DFT results

MACE-MPA-0 (machine-learned potential) run on In2Li2STe3 in C2, #5, neutral vacant tellurium site (site 2 of 2), 32 atoms per supercell, pure elements as reference finished: defect formation energy = 1.98 eV
DFT (r2SCAN) run on InZr3 in P6_3/mmc, #194, neutral indium-on-zirconium antisite defect (site 2 of 2), 32-atom cell, Zr-rich growth conditions finished: defect formation energy = 1.16 eV
r2SCAN+SOC run on Cu3Ba3Si2 in R-3m, #166, neutral vacant barium site (14-fold site), 32 atoms per supercell, pure elements as reference (remark: doubtful: it includes the strain energy of another functional's geometry) finished: defect formation energy = 0.33 eV
DFT (r2SCAN) run on SnGe5 in P3m1, #156, neutral germanium-on-tin antisite defect (site 1 of 2), 48-atom cell, Sn-rich growth conditions finished: defect formation energy = -0.24 eV
LAK run on Cd4HgS4Se in Cm, neutral S vacancy (site 2 of 4), 30-atom cell, from the pure elements (remark: doubtful: it includes the strain energy of another functional's geometry) finished: defect formation energy = 2.84 eV
SCAN run on MoCr2 in Fd-3m, neutral Mo-on-Cr antisite, 24-atom cell, Mo-rich (remark: doubtful: it includes the strain energy of another functional's geometry) finished: defect formation energy = 0.73 eV
r2SCAN+D3(BJ) run on Zn4RbP3 in R-3m, #166, neutral vacant zinc site (4-fold site), 32 atoms per supercell, pure elements as reference (remark: doubtful: it includes the strain energy of another functional's geometry) finished: defect formation energy = 1.34 eV
WC run on Ni5Pt2Fe2Mn in C2/m, #12, neutral vacant platinum site, 30 atoms per supercell, pure elements as reference (remark: doubtful: it includes the strain energy of another functional's geometry) finished: defect formation energy = 2.56 eV
DFT (r2SCAN) run on Al2GaN3 in C2/m, #12, neutral vacant nitrogen site (site 1 of 4), 48 atoms per supercell, pure elements as reference finished: defect formation energy = 5.27 eV
rev-vdW-DF2 run on W2SSeTe2 in P3m1, #156, neutral vacant tungsten site (next to 3 S and 3 Te), 24 atoms per supercell, pure elements as reference finished: defect formation energy = 3.04 eV
DFT (r2SCAN) run on Ta3Nb5P8 in P1, neutral P vacancy (site 5 of 5), 32-atom cell, from the pure elements finished: defect formation energy = 4.46 eV
DFT-PBEsol run on RhBa4O6 in I4/mmm, #139, neutral vacant oxygen site (next to 6 Ba), 33 atoms per supercell, pure elements as reference finished: defect formation energy = 3.98 eV
DFT (r2SCAN) run on cubic tripotassium bismuthide, neutral copper interstitial defect, 32-atom cell, K-rich growth conditions (remark: doubtful) finished: defect formation energy = 1.97 eV
DFT (LDA) run on Al5In3P8 in R3m, #160, neutral vacant phosphorus site (site 6 of 8), 48 atoms per supercell, pure elements as reference (remark: doubtful: it includes the strain energy of another functional's geometry) finished: defect formation energy = 4.42 eV
MS1 run on AgZrHf in P4/nmm, #129, neutral vacant hafnium site, 24 atoms per supercell, pure elements as reference (remark: doubtful: it includes the strain energy of another functional's geometry) finished: defect formation energy = 2.77 eV
PET-OMAD-S (machine-learned potential) run on TaNb2WC3 in R3m, neutral Ta vacancy, 28-atom cell, from the pure elements finished: defect formation energy = 4.05 eV
r2SCAN+rVV10 run on RhCdF6 in R-3, #148, neutral vacant cadmium site, 32 atoms per supercell, pure elements as reference finished: defect formation energy = 5.78 eV
DFT-PBEsol run on Co9Mg2Ca in R-3m, #166, neutral magnesium-on-cobalt antisite defect (site 2 of 3), 36 atoms per supercell, pure elements as reference finished: defect formation energy = 0.42 eV
DFT (r2SCAN) run on In2Ag3Au3 in P3m1, #156, neutral vacant indium site (next to 3 Ag and 6 In), 32 atoms per supercell, pure elements as reference finished: defect formation energy = -0.27 eV
SevenNet-0 (machine-learned potential) run on TaSc2Ba3O9 in P-3m1, #164, neutral barium-on-scandium antisite defect, 30 atoms per supercell, pure elements as reference finished: defect formation energy = 5.55 eV
SevenNet-0 (machine-learned potential) run on IrNi3Y2Ge4 in P-4m2, #115, neutral germanium-on-nickel antisite defect (4-fold site), 30 atoms per supercell, pure elements as reference finished: defect formation energy = 1.01 eV
DFT (r2SCAN) run on Y8CoIn3 in P63mc, neutral Y vacancy (site 4 of 4), 24-atom cell, from the pure elements finished: defect formation energy = 2.31 eV
r2SCAN+rVV10 run on TlNiGaF6 in P312, neutral F vacancy, 27-atom cell, from the pure elements finished: defect formation energy = 5.31 eV
DFT-PBEsol run on Cu2Pd in I4/mmm, #139, neutral vacant copper site, 27-atom cell, Pd-rich growth conditions finished: defect formation energy = 1.06 eV
DFT (r2SCAN) run on Al9WNbTi in Cm, #8, neutral vacant aluminum site (next to 8 Al, 3 Ti and 1 W), 36 atoms per supercell, pure elements as reference finished: defect formation energy = 2.35 eV
PET-OMAD-S (machine-learned potential) run on AlIr7 in Fm-3m, #225, neutral vacant aluminum site, 32-atom cell, Al-rich growth conditions finished: defect formation energy = 3.63 eV
PET-OMAD-S+D3(BJ) (machine-learned potential) run on Ga2In4Se5S in P3m1, #156, neutral vacant indium site (site 3 of 4), 36 atoms per supercell, pure elements as reference finished: defect formation energy = 2.23 eV
DFT (r2SCAN) run on RuZr6Te2 in P31m, #157, neutral ruthenium-on-zirconium antisite defect (14-fold site), 27 atoms per supercell, pure elements as reference finished: defect formation energy = 1.60 eV
MACE-MPA-0 (machine-learned potential) run on YLuTa2O8 in C2, neutral H interstitial, 24-atom cell, from the pure elements finished: defect formation energy = 0.45 eV
hybrid DFT (HSE06) run on Be2Zn5S4Se3 in R3m, neutral Zn vacancy (site 4 of 5), 56-atom cell, from the pure elements (remark: doubtful: it includes the strain energy of another functional's geometry) finished: defect formation energy = 4.05 eV
DFT (r2SCAN) run on In2Mg7 in P-31m, #162, neutral hydrogen interstitial defect, 27-atom cell, In-rich growth conditions finished: defect formation energy = -0.01 eV
MACE-MPA-0 (machine-learned potential) run on Sc10In3Te3 in P-62m, neutral Sc vacancy (next to 3 In, 2 Sc and 3 Te), 32-atom cell, from the pure elements finished: defect formation energy = 1.15 eV